When Mn on La's site in hexagonal La2O3 [P-3m1] (charge +2, spin 1, about C3v symmetry, nucleus: La with 7 O at 2.35 to 2.73 Å, 4.03 Å from the atom with the most spin, mean of 6 alike) is calculated with PBEsol on HSE06 geometries (remark: hardly checked against measurements for such a metal; the isotropic part lacks core polarization), the isotropic ¹³⁹La hyperfine coupling a is 1.50 MHz and the axial ¹³⁹La hyperfine coupling b (A∥ = a + 2b) is -0.25 MHz.